DFT results

Compound & Case & Method & Remark & Result \\
\hline
MoOCl$_4$* dissociation to MoCl$_4$* + O* on NH/Mo(110) with 5.3 NH species/nm² & 1.12 nm² cell & harmonic transition-state theory on optB88-vdW//rev-vdW-DF2 & the same calculation in rev-vdW-DF2 missed its lab check on clean surfaces' barriers; the layer rearranges into a higher form than its reference, and a lower one may exist; may be too fast, as any rise to the separated fragments isn't counted & log10 of the reaction probability per collision from the gas (300 °C, if the layer doesn't block it) 0.0 \\
reaction Ru(acac)3* → Ru(CH3C(O)CC(CH3)O)(acac)2* + H* on Al-terminated RuAl(100) precovered with 1.2 acac per nm² & 1.61 nm² cell, acac: acetylacetonate & harmonic transition-state theory on r2SCAN+rVV10//rev-vdW-DF2 & the same calculation in rev-vdW-DF2 missed its lab check on clean surfaces' barriers; the barrier may be too high, as the path starts above the reactants' lowest state; any barrier to entering the layer is left out; may be too fast, as any rise to the separated fragments isn't counted & log10 of the reaction probability per collision from the gas (300 °C, if the layer doesn't block it) 0.0 \\
the reaction Cu(hfac)2* → Cu(hfac)* + hfac* on Al-terminated θ-CuAl2(001) precovered with 2.7 C2H5 per nm² & 1.83 nm² cell, hfac: hexafluoroacetylacetonate & harmonic transition-state theory on r2SCAN+rVV10//rev-vdW-DF2 & the same calculation in rev-vdW-DF2 missed its lab check on clean surfaces' barriers; the surface itself rearranges; DFT didn't follow the whole path; may be too fast, as any rise to the separated fragments isn't counted & log10 of the reaction probability per collision from the gas (300 °C, if the layer doesn't block it) 0.0 \\
reaction Rh(C2H4)2(Cp)* → Rh(cyclo[CCHCHCHCH])(C2H4)2* + H* on Rh(111) precovered with 5.1 O per nm² & 1.57 nm² cell & harmonic transition-state theory on RPBE//rev-vdW-DF2 & any barrier to entering the layer is left out; may be too fast, as any rise to the separated fragments isn't counted & log10 of the reaction probability per collision from the gas (300 °C, if the layer doesn't block it) -11.2 \\
reaction Ru(EtCp)2* → Ru(cyclo[C(CHCH3)CHCHCHCH])(EtCp)* + H* on Ru(0001) precovered with 10.1 H per nm² & 1.59 nm² cell & harmonic transition-state theory on rev-vdW-DF2 & this method missed its lab check on clean surfaces' barriers; the search may have missed a lower arrangement of the layer; any barrier to entering the layer is left out; may be too fast, as any rise to the separated fragments isn't counted & log10 of the reaction probability per collision from the gas (300 °C, if the layer doesn't block it) 0.0 \\
CH$_4$* → CH$_3$* + H* on Hf/N-terminated HfN(100) & - & harmonic transition-state theory on RPBE//rev-vdW-DF2 & - & log10 of the reaction probability per collision from the gas (300 °C) -14.7 \\
reaction Ti(N(CH3)2)4* → Ti(N(CH3)2)3* + N(CH3)2* on Si-terminated C54-TiSi2(111) precovered with 8.8 Cl per nm² & 1.82 nm² cell & harmonic transition-state theory on rev-vdW-DF2 & this method missed its lab check on clean surfaces' barriers; the surface itself rearranges; the layer rearranges into a higher form than its reference, and a lower one may exist; may include a further rebuilding of the surface; any barrier to entering the layer is left out; only an estimate, as no saddle converged; may be too fast, as any rise to the separated fragments isn't counted & log10 of the reaction probability per collision from the gas (300 °C, if the layer doesn't block it) -10.7 \\
the reaction Ir(C2H4)2(Cp)* → Ir(cyclo[CCHCHCHCH])(C2H4)2* + H* on Ir(211) precovered with 5.5 H per nm² & 1.82 nm² cell & harmonic transition-state theory on RPBE//rev-vdW-DF2 & may be too fast, as any rise to the separated fragments isn't counted & log10 of the reaction probability per collision from the gas (300 °C, if the layer doesn't block it) -18.5 \\